Relaxed structures from a DFT study of Sb on N's site in AlN (P63mc)

They can include metastable forms, forms that only their symmetry keeps from distorting, and reference structures, such as a clean host or a free molecule. Many lattices were held, and may come from another functional. Learned potentials proposed many of the starting structures, and made any amorphous part.

A supercell with the defect (80 Al, 79 N and 1 Sb atoms, charge +3, net moment 1 μB), relaxed in HSE06:
160
Lattice="-12.4285 0 0 6.2142 -5.3817 9.9579 -1.5536 13.4542 0" pbc="T T T"
Al -9.303 1.753 -0.001
Al -6.215 1.797 0.036
Al -3.105 1.8 0.037
Al -4.654 4.48 0.013
Al -1.557 4.47 0.001
Al -3.099 7.176 0.006
Al -10.868 9.882 0.002
Al -7.745 9.886 0.012
Al -4.654 9.866 0.005
Al -1.557 9.869 0.01
Al -3.118 12.546 0.007
Al -12.43 12.555 0.004
Al -9.322 12.559 0.03
Al -6.207 12.567 0.02
Al -10.85 6.233 1.416
N -10.873 4.401 1.719
N -9.287 7.192 1.765
N -10.874 -0.91 1.895
N -7.767 -0.9 1.925
N -4.65 -0.889 1.92
N -1.557 -0.913 1.898
N -9.314 1.774 1.898
N -6.215 1.797 1.935
N -3.106 1.798 1.931
N -0.004 1.771 1.887
N -7.772 4.486 1.897
N -4.66 4.482 1.917
N -1.54 4.494 1.904
N -6.205 7.174 1.888
N -3.065 7.169 1.903
N -1.53 9.838 1.901
N -10.876 9.854 1.9
N -7.756 9.867 1.899
N -4.647 9.859 1.902
N 0.164 7.085 2.257
Al -9.325 3.572 2.442
Al -10.876 0.882 2.476
Al -7.76 0.894 2.506
Al -4.66 0.903 2.514
Al -1.559 0.881 2.485
Al -6.217 3.588 2.506
Al -3.104 3.589 2.5
Al -0.002 3.558 2.452
Al -7.764 6.282 2.45
Al -4.653 6.279 2.47
Al -1.556 6.255 2.537
Al -9.311 8.986 2.466
Al -6.205 8.968 2.48
Al -3.096 8.967 2.493
Al 0.018 8.999 2.546
Al -10.877 11.662 2.493
Al -7.757 11.668 2.489
Al -4.659 11.654 2.494
Al -1.552 11.66 2.477
Sb 1.338 6.394 3.967
N -9.329 -1.781 4.387
N -6.19 -1.752 4.391
N -3.116 -1.802 4.398
N -0.021 -1.739 4.373
N -7.745 0.893 4.427
N -4.667 0.92 4.448
N -1.592 0.875 4.386
N 1.55 0.89 4.378
N -9.32 3.537 4.354
N -0.078 3.477 4.36
N -6.236 3.592 4.43
N -3.112 3.603 4.402
N -7.771 6.307 4.363
N -4.689 6.278 4.366
N -1.632 6.298 4.44
N -6.214 8.969 4.382
N -3.105 8.973 4.399
N -9.277 9.102 4.369
N -0.073 9.105 4.438
Al -7.769 -0.911 4.957
Al -4.647 -0.887 4.977
Al -1.576 -0.894 4.967
Al 1.55 -0.894 4.978
Al -9.314 1.748 4.955
Al -0.038 1.711 4.963
Al -6.218 1.803 5.008
Al -3.1 1.811 4.973
Al 1.499 4.121 5.035
Al -7.807 4.501 4.959
Al -4.666 4.496 4.959
Al -1.559 4.476 4.999
Al -6.199 7.183 4.971
Al -3.208 7.187 4.997
Al -7.718 9.939 4.967
Al -4.668 9.862 4.974
Al 1.55 9.906 5.01
Al -1.624 9.985 4.999
Al -9.061 7.431 5.077
Al -0.48 7.51 5.254
N -6.216 -3.604 6.862
N -3.105 -3.615 6.866
N -0.007 -3.582 6.894
N 3.102 -3.585 6.902
N -7.781 -0.921 6.853
N -4.65 -0.92 6.904
N -1.544 -0.905 6.862
N 1.553 -0.896 6.881
N -3.083 1.805 6.901
N 0.012 1.796 6.861
N 3.089 1.805 6.854
N -7.799 4.508 6.854
N -4.65 4.516 6.853
N -1.54 4.497 6.886
N 1.542 4.48 6.863
N -9.327 7.198 6.89
N -6.226 7.17 6.87
N -3.109 7.181 6.887
N -0.052 7.219 6.993
N -6.204 1.794 7.067
Al -6.24 -1.819 7.429
Al -3.068 -1.833 7.428
Al -7.852 0.842 7.408
Al -4.582 0.854 7.402
Al -1.514 0.879 7.434
Al -3.103 3.623 7.436
Al -6.217 3.699 7.402
Al 0.005 -1.786 7.485
Al 3.096 -1.795 7.482
Al 1.55 0.893 7.469
Al -0.016 3.577 7.488
Al 3.109 3.588 7.478
Al -7.773 6.286 7.49
Al -4.666 6.299 7.482
Al -1.591 6.264 7.543
Al 1.535 6.289 7.467
Al -6.215 8.965 7.465
Al -3.107 8.97 7.49
Al 3.097 8.998 7.508
Al -0.002 9.031 7.559
N -6.259 -1.84 9.314
N -3.051 -1.845 9.315
N -1.495 0.876 9.324
N 4.638 0.87 9.327
Al -6.25 1.823 9.266
N -6.208 3.635 9.322
N -3.094 3.64 9.327
N -4.659 -4.49 9.362
N -1.536 -4.498 9.382
N 1.556 -4.467 9.424
N 4.645 -4.496 9.386
N 0.014 -1.799 9.38
N 3.11 -1.795 9.382
N -4.627 0.876 9.447
N 1.578 0.893 9.37
N 0.006 3.584 9.372
N 3.117 3.583 9.367
N -7.772 6.275 9.375
N -4.659 6.284 9.375
N -1.555 6.286 9.412
N 1.548 6.271 9.358
Al -4.653 -1.103 9.792
Al -2.946 1.88 9.814
Al -1.533 -0.912 9.947
Al -6.226 -3.627 9.954
Al 0.039 1.79 9.952
